gas-phase dissociation AlMe(NEt2) → AlMe + NEt2 by r²SCAN-D4//ωB97X-D3(BJ) (remark: not checked against measurements) => BDE at 0 K 2.44 eV
gas-phase dissociation BCl2(OMe) → BCl2 + OCH3 by ωB97M-V//ωB97X-D3(BJ) (remark: not checked against measurements) => BDE at 0 K 5.86 eV
the gas-phase dissociation Ta(NtBu)H → TaH + NtBu by PBE0-D3(BJ)//ωB97X-D3(BJ) (remark: not checked against measurements; a ground state's spin is unsure; lacks the spin-orbit correction) => BDE at 0 K 6.23 eV
gas-phase bond fission of FeCl2 yielding FeCl + Cl by ωB97M-V//ωB97X-D3(BJ) (remark: not checked against measurements; a ground state's spin is unsure) => BDE at 0 K 4.81 eV
gas-phase bond fission of SnI2 yielding SnI + I by B2GP-PLYP-D3(BJ)//ωB97X-D3(BJ) (remark: not checked against measurements) => BDE at 0 K 2.70 eV
gas-phase dissociation GeCl3(SMe) → GeCl3 + SMe by ωB97M-V//ωB97X-D3(BJ) (remark: not checked against measurements) => BDE at 0 K 3.02 eV
gas-phase dissociation C2H3F → CHF=CH + H, parent molecule: fluoroethylene by B2GP-PLYP-D3(BJ)//ωB97X-D3(BJ) (remark: not checked against measurements) => BDE at 0 K 4.85 eV
the gas-phase dissociation Rh(acac)(chd) → Rh(chd) + acac, acac: acetylacetonato, chd: 1,3-cyclohexadiene by r²SCAN-D4//ωB97X-D3(BJ) (remark: not checked against measurements) => BDE at 0 K 4.70 eV